DFT results

Ag6GeO8S (I4_1/amd, #141), element: O by DFT (r2SCAN) => principal EFG component Vzz at O 12.94 10²¹ V/m², field-gradient asymmetry (Vxx − Vyy)/Vzz at the O nucleus 0.05, oxygen-17 nuclear quadrupole coupling constant (NQCC) 8.01 MHz, highest zero-field quadrupolar transition frequency of ¹⁷O 2.40 MHz